adsorbed NH3 on the distorted bare c-TaN(100) surface (0.65 intact molecules per nm²) was studied in r2SCAN+rVV10 (remark: this method missed its lab check; the thin slab distorts; the surface is metastable, as it has a lower form), where its adsorption energy E_ads (negative = exothermic) equals -1.40 eV.

Within GGA-PBEsol, the fcc Al(111)/Al(111) interface with 8 × 10¹⁴ C atoms/cm² between the two sides (sequence from the lowest layer up, close-packed rows parallel, top and bottom leads aligned) (remark: the same calculation in r2SCAN missed its lab check; an idealized interface; the parted faces rebuild) is found to have a work of separation along the weakest cleavage plane of 2.36 J m⁻².

Within CCSD(T)//PBE0-D3(BJ), the gas-phase reaction cyclo[C(CH2CH3)CH2CH2CHCHCH] → cyclo[C(CH2CH3)CH2CHCHCHCH] + H (remark: not checked against measurements) is found to have a reaction enthalpy at 298 K of 318.0 kJ mol⁻¹.

Within transition-state theory on rev-vdW-DF2//r2SCAN+rVV10, HfCl4 adsorbed on bare rhodium(111) (in-plane cell area 0.99 nm²) (remark: this method missed its lab check on desorption; its electronic state is in doubt; r2SCAN+rVV10's magnetism here may be an artefact) is found to have an Arrhenius parameter E_a of molecular desorption at 250 °C of 2.02 eV, a log10 of the molecular desorption rate constant in s⁻¹ at 150 °C of -7.0, a log10 of the molecular desorption rate constant in s⁻¹ at 250 °C of -2.4, a log10 of the molecular desorption rate constant in s⁻¹ at 350 °C of 0.7 and a log10 of the molecular desorption rate constant in s⁻¹ at 450 °C of 3.0.